Simulation summary

- potassium pentachlorooxomolybdate(V) (K2MoOCl5) (Pnma): r²SCAN+U+rVV10 ΔHf -1.76 eV per atom
- Ti6Fe5Co (Cmmm): r2SCAN meta-GGA ΔHf -0.25 eV per atom
- Pd2PtGe2 (Cmc2_1): r2SCAN meta-GGA ΔHf -0.41 eV per atom
- Cs2LiBiF6 (Fm-3m): r2SCAN meta-GGA ΔHf -2.86 eV per atom
- Ca2Pt4Ga3Si (P-4m2): r2SCAN meta-GGA ΔHf -0.95 eV per atom
- Tm3Ni13B2 (P6/mmm): r2SCAN meta-GGA ΔHf -0.45 eV per atom
- K2NaTlBr4 (P2/m): r²SCAN+rVV10 ΔHf -1.65 eV per atom
- Hf3Zr2Ni2 (C2/m): r2SCAN meta-GGA ΔHf -0.27 eV per atom
- BaPd2AsP (I4/mmm): r2SCAN meta-GGA ΔHf -0.86 eV per atom
- Hf2AuAl2 (C2/m): r2SCAN meta-GGA ΔHf -0.51 eV per atom
- Rb3CuCd2F9 (C2/m): r²SCAN+U ΔHf -2.61 eV per atom
- Sr2Al2Ge3 (C2/m): r2SCAN meta-GGA ΔHf -0.53 eV per atom